First-principles data

Compound, Symmetry, System, Functional, Remark, Result
Nb2TiVO8, Cm, -, HSE, -, net moment 0.18 μB/atom
AlGaN2, -, "slab model of the (11-20) surface, ca. 8 Å thick, outermost gallium exchanged for scandium", GGA-PBE, -, ionization energy 4.32 eV
Pd3Co4, -, "slab model of the (100) surface, t_film ≈ 10 Å, surface ∥ parent {211}_cubic, outermost Pd → Pt", DFT-LDA, -, net moment 1.17 μB/atom
GaAl2P3, P3m1, "(11-20) surface, 7.7 Å film", GGA-PBE, -, ionization energy 5.66 eV
η-AuSn4, Ccce, "(001) surface, 6.7 Å film", rev-vdW-DF2, doubtful, density of states within about 0.2 eV of the Fermi level 0.568 states/eV per atom
spinel cadmium indate, -, "neutral Cd vacancy, 28 atoms/cell", GGA-PBEsol, -, calculated widest gap near the Fermi level 1.050 eV; calculated gap between filled and empty levels 0.000 eV
WPbS4, "I41/a, no. 88", "(001) surface plane, slab thickness = 11.6 Å", GGA-PBEsol, -, ionization energy 6.08 eV
HfY2SiO7, "Cm, no. 8", -, GGA-PBE, -, calculated smallest direct gap 4.880 eV